DFT results

Task: estimate the ωB97X-D3(BJ) result for the gas-phase silylation Ta((CH3)3CN)(N(CH3)2)3 + Si2H6 → Ta((CH3)3CN)(N(CH3)2)2(SiH3) + SiH3N(CH3)2.
Answer: d(Ta–Si) of the new bond in the first product 2.63 Å, Mayer bond order (MBO) of the newly formed Ta–Si bond in the first product 0.94, first product's Hirshfeld charge on tantalum 0.56 e, r(Si–N) for the bond formed in the second product 1.72 Å, Mayer bond order of the second product's new silicon–nitrogen bond 1.11 and net charge on Si in the second product from Hirshfeld population analysis 0.34 e